DFT results

According to MACE-MPA-0 (machine-learned potential), the Hg_Al defect in Li2PdAl in F-43m (1 out of 8) has a substitution energy of 0.53 eV.